Calculated properties

crystal	system	method	remark	BE(Ir 4f7/2) relative to the Fermi edge with single-line experimental calibration [eV]	ΔBE(Ir 4f7/2) vs. the substrate peak [eV]
Ir(111) slab with a p(2×2) array of O adatoms in threefold fcc positions (¼ monolayer)	surface Ir atom (bonded to 9 Ir, and to F of the adsorbate; 1.2 Å below the adsorbate-free surface's top heavy atom; one of 2 alike) beside intact adsorbed WF6, coverage 0.98 per nm²	PBEsol ΔSCF on r2SCAN+rVV10 geometries	its lab check passed, but had no case like this; partly dissociated, with a bond stretched by over 18%; a bond of the surface opens	60.64	-0.16